{"formula": "HfH2Se2", "sg": "P-1", "case": "neutral vacancy on the selenium sublattice, periodic cell with 35 atoms", "xc": "DFT-HSE06", "remark": "doubtful", "theoretical maximum gap around the Fermi energy [eV]": 1.894, "total spin magnetic moment of the cell [μ_B]": 0.500, "highest spin moment of any atom [μ_B]": 0.052}
{"formula": "W3Cr2", "sg": "P4/mmm", "case": "(001)-oriented surface, 7.6 Å thick film", "xc": "DFT-HSE06", "remark": "doubtful: it includes the strain energy of another functional's geometry", "surface energy [J m-2]": 4.48}
{"formula": "Zr2Pt3Se10", "sg": "C2/m", "xc": "r2SCAN+D3(BJ)", "remark": "doubtful", "CBM effective mass [m₀]": 0.69}
{"formula": "Zr6In2N", "sg": "Fm-3m", "case": "(111)-oriented surface, 15.4 Å thick film", "xc": "DFT-r2SCAN", "surface energy [J m-2]": 1.66}
{"formula": "RuFeCoGa", "sg": "F-43m", "case": "aluminum atom occupying a cobalt lattice site, 1-in-8 replacement", "xc": "DFT-r2SCAN", "lattice parameter a [Å]": 5.865, "mean distance between the dopant and its 8 nearest neighbours [Å]": 2.618, "volumetric strain based on volume per atom [%]": 1.026}
{"formula": "Cu2SnTe3", "sg": "Cm", "case": "iodine atom occupying a tellurium lattice site (next to 3 Cu and 1 Sn), 1-in-15 replacement", "xc": "mBEEF", "DOS within ~0.4 eV of EF [states/eV per atom]": 0.252}
{"formula": "ZrAg4", "case": "(001) film, about 14 Å thick ({110} on the underlying cubic axes), with Cu for the outermost Ag", "xc": "DFT-PBEsol", "avg. NN distance rNN [Å]": 2.691, "vertical height h between the lowest and highest atoms [Å]": 12.38, "distance from a substituted site to the nearest host atom in the film [Å]": 2.535}
{"formula": "Cu2AlGaBr8", "sg": "C2", "xc": "DFT-HSE06", "remark": "doubtful: it includes the strain energy of another functional's geometry", "alloy formation enthalpy from the I-4 parent compounds CuGaBr4 and CuAlBr4 [meV per atom]": 0.051}